Computed values

## ScAlSi2O7 (C2)
PBEsol results
elastic Debye temperature θD: 721.9 K

## Al2InSc3N6 (No. 164)
PBEsol results
elastic Debye temperature θD: 769.4 K

## marcasite-type FeSe2 (Pnnm), at 8 GPa
r²SCAN results
elastic Debye temperature θD: 515.1 K
experiment: FeSe2 (Pnnm) at ambient pressure: Debye temperature = 366 K (calorimetric)

## InAsO2 (No. 166)
PBEsol results
elastic Debye temperature θD: 384.5 K